Computed values

Calculations on MoWP2I2 (P-6m2) (at 2 GPa) with LDA yield a near-Fermi-level density of states (DOS, window half-width ≈ 0.2 eV) of 0.630 states/eV per atom.

Calculations on ordered W₀.₈₇₅Mo₀.₁₂₅ (#12) ((001) in-plane biaxial strain of +2.4%) with LDA yield a near-Fermi-level density of states (DOS, window half-width ≈ 0.2 eV) of 0.518 states/eV per atom.

With LDA (VWN), we obtain for PdTiSi₂ (#26) ((100) in-plane biaxial strain of +1%) a near-Fermi-level density of states (DOS, window half-width ≈ 0.2 eV) of 0.430 states/eV per atom.

With LAK, we obtain for HfN (P63/mmc) (at 10 GPa) a near-Fermi-level density of states (DOS, window half-width ≈ 0.2 eV) of 0.239 states/eV per atom.